Calculated properties

## clean (1̄11)-oriented monoclinic HfO₂ surface, N atom (in C6H16NSi; bonded to 2 C and Si) of reacted SiH3(NiPr2) (split into C6H16NSi (on O) and H (on Hf)), coverage 0.76 per nm²
HSE06 ΔSCF on r2SCAN+rVV10 geometries results
remark: not checked against measurements; other products may be lower
ΔBE(N 1s) vs. N bonded to 2 C and Si in SiH₃(NiPr₂)(g): -0.01 eV

## (0001) surface of β-Si₃N₄ with NH₂ and NH coverages of 6.0 and 6.0 nm⁻², N atom (in Cl2H2NSi; bonded to 2 H and Si; donating an H bond to N) of the adsorbed product of the step N-SiCl3* + NH3 → N-SiCl2(NH2)* + HCl (earlier: SiCl4 binds at N-H and loses Cl as HCl), coverage 0.67 per nm²
HSE06 ΔSCF on r2SCAN+rVV10 geometries results
remark: not checked against measurements; the product may have lower forms
N 1s BE shift from N with 3 bonded H neighbors in NH₃ vapor: -2.88 eV

## AlN, Ag_Al defect, charge -2, atom: N with 3 Al at 1.80 to 1.81 Å and 1 Ag at 2.24 Å, 2.2 Å from the defect
r2SCAN ΔSCF results
remark: such values missed their lab check
ΔE_B(N 1s) relative to the perfect crystal: -2.06 eV
N 1s BE shift due to initial-state effects, relative to the perfect lattice: -1.86 eV
ΔE_B(N 1s) due to final-state effects (vs. the pristine host): -0.20 eV

## (101)-oriented α-cristobalite SiO₂ with a single-silanol surface concentration of 4.9 × 10¹⁴ cm⁻², N atom (in C7H13HfN2; bonded to 2 C and Hf; accepting an H bond from O) of the adsorbed product of the step O-Hf(C5H5)(NMe2)2* + NH3 → O-Hf(C5H5)(NH2)(NMe2)* + HNMe2 (earlier: HfCp(NMe2)3 binds at O-H and loses NMe2 as HNMe2), coverage 0.61 per nm²
HSE06 ΔSCF on r2SCAN+rVV10 geometries results
remark: not checked against measurements; the product may have lower forms
N 1s core-level shift relative to N bonded to 2 C and one Hf in gas-phase CpHf(NMe2)3: 0.62 eV

## 0.25 ML O(hcp)/Ru(0001)-(2×2), N atom (bonded to 2 C and Si) of intact adsorbed SiMe3(NEt2), coverage 0.99 per nm²
PBEsol ΔSCF on r2SCAN+rVV10 geometries results
remark: not checked against measurements; the hole is probably overscreened in this small cell
core-level N 1s binding-energy shift (relative to N bonded to 2 C and Si in gaseous SiMe3(NEt2), after adding the adsorbate-free surface's work function): -0.12 eV

## clean TiN(100), N atom (bonded to 2 C and Hf, and to Ti of the surface; N-C 1.46 Å, N-Hf 2.10 Å, N-surface Ti 2.39 Å) of intact adsorbed Hf(NMe2)4, coverage 0.86 per nm²
r2SCAN ΔSCF on r2SCAN+rVV10 geometries results
remark: not checked against measurements; the hole is probably overscreened in this small cell
N 1s XPS chemical shift vs. N bonded to 2 C and Hf in tetrakis(dimethylamido)hafnium vapor with the work function of the adsorbate-free surface added: -0.71 eV
final-state (screening) part of the N 1s shift (relative to N bonded to 2 C and Hf in gaseous Hf(NMe2)4, after adding the adsorbate-free surface's work function): -1.98 eV

## GaN, Zn_Ga–V_N complex, charge +2, atom: N with 3 Ga at 1.90 to 1.94 Å and 1 Zn at 1.94 Å, 1.9 Å from the defect
r2SCAN ΔSCF results
remark: such values missed their lab check
ΔE_B(N 1s) relative to the perfect crystal: 0.41 eV
N 1s BE shift due to initial-state effects, relative to the perfect lattice: 0.45 eV
ΔE_B(N 1s) due to final-state effects (vs. the pristine host): -0.04 eV

## α-Al₂O₃, Cl_O–N_O complex, charge 0, atom: N with 4 Al at 1.83 to 1.92 Å, part of the defect
r2SCAN ΔSCF results
remark: such values missed their lab check
N 1s BE shift referenced to the nitrogen-on-oxygen defect with charge -1: 0.60 eV
initial-state contribution to the N 1s core-level shift relative to substitutional N on the O site in charge state -1: 0.72 eV
core-hole screening contribution to the N 1s binding-energy shift with respect to substitutional N_O with charge -1: -0.12 eV

## bare W(110), N atom (bonded to 2 H and C, and to W of the surface) of intact adsorbed aniline, coverage 0.88 per nm²
PBEsol ΔSCF on r2SCAN+rVV10 geometries results
remark: not checked against measurements
core-level N 1s binding-energy shift (relative to N bonded to 2 H and C in gaseous aniline, after adding the adsorbate-free surface's work function): 0.16 eV

## Ir(111) surface with a 1/4 ML (2×2) oxygen overlayer in fcc hollow sites, N atom (bonded to 2 C and Hf, and to Ir of the surface; one of 2 alike) of intact adsorbed Hf(NMe2)4, coverage 0.98 per nm²
PBEsol ΔSCF on r2SCAN+rVV10 geometries results
remark: not checked against measurements
N 1s XPS chemical shift vs. N bonded to 2 C and Hf in tetrakis(dimethylamido)hafnium vapor with the work function of the adsorbate-free surface added: 0.64 eV